Calculated properties

| Compound | Space group | Method | Formation enthalpy [eV per atom] |
|---|---|---|---|
| NbNiB2 | Pnma | DFT (PBE) | -0.6 |
| IrZnSr₂O₆ | I4/m | r2SCAN meta-GGA | -2.0 |
| NiMgSb | Pnma | r²SCAN+rVV10 | -0.4 |
| Cu₂NdGe₂ | I4/mmm | DFT (PBEsol) | -0.6 |